monoclinic ZrO2 (P21/c), polar-phase (011) in-plane lattice, ε∥ = +3%, this phase in its lowest-energy epitaxial orientation by r²SCAN (remark: not checked against measurements) → theoretical band gap 4.3 eV
α-quartz SiO2(0001) with 9.7 geminal silanols per nm², band of the Si-O stretch of OH bonded to Si (mixed with the bend of OH bonded to Si; motion of the slab's own bonds; the lower in wavenumber of 2 such; one mode per cell) at the reacting site after the step O-H* + HfCl4 → O-HfCl3* + HCl, 1.4 nm² cell by r2SCAN+rVV10 (remark: such values missed their lab check in r2SCAN+rVV10; the product may have lower forms; less sure, as it couples to atoms that were held) → harmonic frequency ω 911 1/cm
reaction Co(acac)3* → Co(acac)2* + acac* on Co/Si-terminated CoSi(100) precovered with 2.6 CH3 per nm², 1.56 nm² cell, acac: acetylacetonate by RPBE//rev-vdW-DF2 (remark: the surface itself rearranges; DFT didn't follow the whole path; an earlier saddle may be higher; the reactant is unbound in this method, so this means little) → activation energy (Ea) relative to the adsorbed reactant state 1.30 eV
reaction Sc(Me-amd)3* → Sc(CH3NC(CH3)NCH2)(Me-amd)2* + H* on Al/Sc-terminated Al3Sc(111) precovered with 3.4 C2H5 per nm², 2.03 nm² cell, Me-amd: N,N'-dimethylacetamidinate by r2SCAN+rVV10//rev-vdW-DF2 (remark: the same calculation in rev-vdW-DF2 missed its lab check on clean surfaces' barriers) → activation energy (Ea) relative to the adsorbed reactant state 1.07 eV, transition-state level on the energy profile, with the gas-phase reactant as zero -0.36 eV, ΔEa,app (covered − clean), with gas-phase reference states 1.35 eV
amorphous In-Ga-Zn-O (In:Ga:Zn = 3:1:2), O atom (neighbours Zn at 2.04 Å (which has 5 O), In at 2.06 Å (6 O), In at 2.13 Å (6 O), Ga at 2.25 Å (5 O)), defect-free quenched configuration #7, spectral broadening 1 eV, measured ZnO peak used as the energy calibration standard by LAK with a full core hole on r2SCAN geometries (remark: not checked against measurements; a learned potential made the glass) → O K-edge XAS peak cross-section (1st of 4 peaks) 0.68 Mb, σ_abs at O K-edge peak 2 of 4 0.78 Mb, maximum cross-section of the 3rd of 4 peaks in the O K-edge absorption spectrum 0.85 Mb, O K-edge XAS intensity at the top of peak 4 of 4 (as a cross section) 0.63 Mb
hydroxyl-covered (0001) face of alpha-Al2O3 bearing 15.3 bridged OH groups per square nanometre, N atom (in a molecule with no bond to the surface; bonded to C and Mo; one of 2 alike) of intact adsorbed Mo(NtBu)2(NMe2)2, coverage 0.73 × 10¹⁴ cm⁻² by PBEsol ΔSCF on r2SCAN+rVV10 geometries (remark: not checked against measurements) → core-level N 1s binding-energy shift (relative to N bonded to C and Mo in gaseous Mo(NtBu)2(NMe2)2) -0.66 eV
4H-silicon carbide, pair made of a P dopant on a C site and a Si-on-C antisite (P_C–Si_C), 4H polytype, charge +1, on the C site with 4 Si at 1.88 to 1.90 Å and the C site with 4 Si at 1.89 Å, atom: P with 4 Si at 2.13 to 2.15 Å, part of the defect by HSE06 ΔSCF on r2SCAN geometries (remark: such values missed their lab check, which had only other elements) → P 2p BE shift referenced to the phosphorus-on-silicon defect with charge +1 -3.13 eV
rutile stannic oxide, Cu dopant on a Sn site (Cu_Sn), q = -1, S = 2/2, without phonon–carrier scattering, orientational average by HSE06 (partly with r2SCAN force constants) + T-matrix and Boltzmann transport (remark: the same calculation in r2SCAN missed its lab check on dopants that give free carriers; the defect's scattering is probably a little low; leaves out scattering by the defect's spin or reorientation) → lattice thermal conductivity at room temperature for a defect concentration of 1 × 10¹⁷ cm⁻³ 47.7 W/mK, phononic thermal conductivity at room temperature with 1 × 10¹⁸ defects per cubic centimeter 47.6 W/mK, lattice heat conductivity for 1 × 10¹⁹ defects per cubic centimeter at room temperature 46.9 W/mK, phonon thermal conductivity at room temperature and a defect density of 1 × 10²⁰ cm⁻³ 41.5 W/mK, κ_lat(300 K) at a defect concentration of 1×10²¹ cm⁻³ 24.7 W/mK
amorphous InGaO_x (In/Ga = 1/2), O atom (neighbours Ga at 1.87 Å (which has 5 O), Ga at 1.87 Å (3 O), Ga at 1.88 Å (4 O); 2.77 Å from the defect) at an O vacancy holding one H (charge 0; as H on metal; the missing O was bonded to 2 In and 2 Ga; nearest metals Ga at 1.8 Å, In at 2.0 Å, In at 2.3 Å, Ga at 2.5 Å and Ga at 3.7 Å) by HSE06 on r2SCAN geometries (remark: not checked against measurements; a learned potential made the glass; it may ionize in a larger cell; this form is never the stable one in HSE06) → ¹⁷O isotropic hyperfine coupling constant -89.0 MHz, principal ¹⁷O hyperfine coupling constant of smallest magnitude -79.0 MHz, ¹⁷O hyperfine tensor eigenvalue of second-largest magnitude -80.0 MHz, principal ¹⁷O HFCC (largest in magnitude) -108 MHz
the reaction Rh(EtCp)(cod)* → Rh(EtCp)* + cod* on Rh(211), cod: 1,5-cyclooctadiene by harmonic transition-state theory on r2SCAN+rVV10//rev-vdW-DF2 (remark: the same calculation in rev-vdW-DF2 missed its lab check on barriers; an adsorbate's ring lies on the surface, and has nearly left its metal; the barrier may be far too high, as the path may not begin at the reactant's lowest pose; DFT didn't follow the whole path; the slab's lower magnetic state isn't used) → log10 of the forward rate coefficient in s⁻¹ at 200 °C 7.6, log10 of the forward rate coefficient in s⁻¹ at 300 °C 8.5, log10 of the forward rate coefficient in s⁻¹ at 400 °C 9.0, log10 kb (s⁻¹ per site, unit coverages) at 300 °C -6.7
H2* dissociation to 2 H* on Ru(10-15) + 1.8 dmpd/nm², 1.69 nm² cell, dmpd: 2,4-dimethylpentadienyl by RPBE//rev-vdW-DF2 (remark: any barrier to entering the layer is left out) → transition-state level on the energy profile, with the gas-phase reactant as zero -0.31 eV
Rh in place of one Ni atom 0.7 Å below the Ni-terminated δ-Ni2Si(100) surface, axes b < a < c by BEEF-vdW on rescaled rev-vdW-DF2 geometries (remark: the same calculation in rev-vdW-DF2 missed its lab check on pure metals; the clean slab may be magnetic) → reaction energy for substituting Rh for Ni, consuming solid Rh and forming ferromagnetic solid Ni -0.21 eV
(Mg, Nb) co-doped BaZrO3 perovskite (1 Mg and 2 Nb on Zr sites per 8 f.u.), lowest-energy arrangement found, stress-free relaxation, SG P4/m, pseudocubic axes chosen so a ≤ b ≤ c, single domain at 0 K with strain fixed by LDA (remark: not checked against measurements) → c-axis relative permittivity between −1 and +1 MV/cm 55.4, field-induced polarization at 1 MV/cm along the c axis 4.81 μC cm⁻², volumetric capacitive energy density at 1 MV cm⁻¹ along c 2.41 J/cm³
P_Si close to the HfO2–Si(001) interface, 3.1 Å into the silicon from its upper (001) interface with HfO2 (interface 1) by HSE (remark: one site in one model; shallow levels aren't counted) → thermodynamically stable charge state across the entire band gap of Si 1 e
a-HfO2 at a surface coverage of 6.7 OH/nm², reaction O-AlMeCl* + H2O → O-AlCl(OH)* + CH4 (co-reactant's ligand exchange; following O-H* + AlMe2Cl → O-AlMeCl* + CH4; the grafted Al is bonded to one O and one OH of the surface), periodic cell with a 1.19 nm² cross section by RPBE//r2SCAN+rVV10 (remark: r2SCAN+rVV10 missed its lab check on barriers; one patch of a glass that a learned potential made; the barrier may be largely the molecule's release from another site) → Ea (from the adsorbed state) 1.11 eV, ΔETS (vs. separated reactants) 0.97 eV, reverse barrier from the adsorbed products 2.09 eV
amorphous In-Zn oxide (In:Zn = 1:5), H on metal at an O vacancy holding one H (charge +1) by LAK on r2SCAN geometries (remark: such values missed their lab check, which had only other elements; a learned potential made the glass; some sites include a lasting rearrangement of the glass) → mean magnitude of the ²H quadrupolar coupling constant C_Q over 19 sites 0.050 MHz, ²H nuclear quadrupole coupling constant C_Q (absolute value, minimum over 19 sites) 0.028 MHz, highest absolute value of C_Q(²H) across 19 sites 0.067 MHz, 1σ width of the distribution of ²H quadrupolar coupling (C_Q) magnitudes over 19 sites 0.011 MHz, mean ²H abs(C_Q), 7 sites bonded to 1 In and 1 Zn 0.048 MHz, size of the quadrupole coupling C_Q of ²H, mean over the 7 sites where it's bonded to 2 Zn 0.056 MHz
acid-hydrolytic rupture of the Si–N linkage of SiF3-NHSiF3 (a molecular model of silicon nitride) by H3O⁺ in aqueous media, 1 M etchant, 3 more waters treated explicitly, associative channel by ωB97M-V/C-PCM//B3LYP-D4 (remark: this method missed its lab check; in ωB97M-V/SMD it lies below a neighboring minimum, so is no barrier from that side; probably too high, as the hydronium must stay beside the bond) → relative free energy of the second transition structure (H transfer) at 25 °C, with the sum of the isolated reactants set to zero 69.0 kJ/mol
interstitial H in amorphous Sn-Zn oxide (Sn:Zn = 1:1), charge +1, as a hydroxyl whose O is bonded to Zn at 1.99 Å, Zn at 2.00 Å, Zn at 2.17 Å, with the next O 1.73 Å from H by r²SCAN (remark: a learned potential made the glass; this method's wavenumbers just missed their lab check) → O-H stretching mode frequency (harmonic) 3337 1/cm, oxygen–hydrogen bond length 0.983 angstrom, q_Bader(H) 0.60 e
ordered AlSb0.5As0.5 [#115], B dopant on a Sb site (B_Sb), ordered alloy by DD-RSH-CAM → minimum B–Al interatomic distance in charge state 0 2.14 angstrom, B off-site displacement, q = 0 0.14 angstrom, minimum B–Al interatomic distance in charge state -1 2.13 angstrom, B off-site displacement, q = -1 0.09 angstrom, minimum B–Al interatomic distance in charge state -2 2.09 angstrom, B off-site displacement, q = -2 0.01 angstrom
NH2- and NH-covered beta-phase Si3N4(0001) (6.0 and 6.0 per nm², respectively), O atom (in C3NiO3; bonded to C; one of 3 alike) of the adsorbed product of the step Ni(CO)4 → Ni(CO)3* + CO, coverage 0.67 × 10¹⁴ cm⁻² by r2SCAN+rVV10 (remark: the product may have lower forms) → d_O-C 1.15 angstrom, perpendicular height above the outermost heavy atom of the adsorbate-free substrate 3.0 angstrom
InGaZnO4 [P2/m], W on In's site next to a vacancy of Ga, Ga and Zn ordered in rows, charge -1, spin 1/2, on the In site with 6 O at a mean 2.19 Å, about C1 symmetry, nucleus: Ga with 5 O at 1.85 to 2.15 Å, 3.67 Å from the atom with the most spin by DD-PBE0 on HSE06 geometries (remark: sensitive to the k-mesh) → ⁶⁹Ga nuclear quadrupole coupling eQV_zz/h 18.2 MHz, atomic spin population (Voronoi partitioning) 0.002 electrons
oxidation of the Ge–Si bond in the SiGe cluster model GeH2(SiH3)-SiH3 by H2O2 in aqueous solution, 2 additional explicit water molecules, 1 M etchant, stepwise oxidation by ωB97M-V/SMD//B3LYP-D4 (remark: this method missed its lab check; in ωB97M-V/SMD it lies below a neighboring minimum, so is no barrier from that side) → Gibbs free energy of the first transition state (Si-O bond formation and 2 H transfers) relative to the separated reactants at 25 °C 120.7 kJ/mol
(110) surface of molybdenum with a 2×1 superstructure of oxygen in threefold hollows at half-monolayer coverage, surface Mo atom (bonded to O and 10 Mo, and to C of the adsorbate; 1.1 Å below the adsorbate-free surface's top heavy atom) beside reacted Hf(MeCp)2Me(OMe) (split into C13H17HfO (on Mo and O) and CH3 (on Mo)), coverage 0.55 × 10¹⁴ cm⁻² by r2SCAN ΔSCF on r2SCAN+rVV10 geometries (remark: its lab check passed, but had no case like this; other products may be lower) → binding energy of the Mo 3d5/2 photoemission line (zero at the Fermi level, calibrated using one measured line) 228.13 eV, Mo 3d5/2 core-level shift with respect to the substrate line 0.24 eV, initial-state contribution to the Mo 3d5/2 core-level shift relative to the substrate peak 0.34 eV, final-state contribution to the Mo 3d5/2 core-level shift relative to the substrate peak -0.10 eV
V2N [P-31m], Ga migration by the vacancy mechanism, on V's site, paired with a vacancy of V, rich limits set by the pure elements or spontaneous vacancies, ignoring other compounds by r²SCAN (remark: this method missed its lab check; diffusion in real samples may be far faster) → Ea for diffusion, equilibrium cv, V-rich 5.15 eV, Ea for diffusion, equilibrium cv, N-rich 3.51 eV